Calculated properties

When orthorhombic ordered Mg₀.₅Zn₀.₅SiO₃ [I222] is calculated with SevenNet-0 (machine-learned potential), the v_t (polycrystal) is 3.373 km s⁻¹ and the Debye temperature from elastic wave velocities is 465.5 K.